First-principles data

LAK gives tetragonal AlCu2 (I4/mmm) a density of states within about 0.2 eV of the Fermi level of 0.213 states/eV per atom and a mean Fermi velocity of 11.27 10⁵ m/s.
DFT (PBEsol) gives trigonal CoFe2 (P-3m1) (-2.4% (0001) biaxial strain) a volume of 10.6 Å³ per atom.
HSE06 hybrid DFT predicts that SnSiTe3 (P-31m) (+1.5% biaxial strain in the (0001) plane, other dimensions held) has a calculated band gap of 0.00 eV.
DFT-LDA gives tetragonal GaIn3Ni4Ba2 (P-4m2) (in the unit cell of Ba2Pt4In3Ga) (remark: doubtful) a density of states within about 0.2 eV of the Fermi level of 0.838 states/eV per atom.
DFT (PBEsol) gives monoclinic Al15AgNi2Nb3 (Cm) a volume of 15.8 Å³ per atom.
r2SCAN+rVV10 predicts that NbMoSeTe3 (P-6m2) has a lattice constant a of 3.560 Å, a lattice constant c of 27.48 Å, a density of 7.166 g/cm³ and a mean distance to the nearest neighbour of 2.713 Å.
MACE-MPA-0 (machine-learned potential) predicts that BaBiCuTe3 (Cmcm) has a volume of 32.8 Å³ per atom.
DFT (PBEsol) gives rutile-type tungsten dioxide (at 1.5 GPa) a calculated band gap of 0.00 eV.
r2SCAN meta-GGA gives trigonal TaZrS2Te2 (P3m1) (-3.6% axial strain in the [1-100] direction) a density of states within about 0.2 eV of the Fermi level of 0.533 states/eV per atom.
DFT (PBEsol) gives monoclinic Al4PtIr3 (P2/m) a reflectance at 589 nm of 52.68 %, a refractive index at 589 nm of 2.939, an extinction coefficient at 589 nm of 3.054, a refractive index at 193 nm of 2.260 and an extinction coefficient at 193 nm of 1.907.
mTASK gives triclinic C6H12N2S4 (P-1) (at 4 GPa) a mean electron mass of 0.45 electron masses.
MGGAC gives C2H4N4 (Cc) (remark: doubtful) a hole mass (harmonic mean over directions) of 7.766 m_e.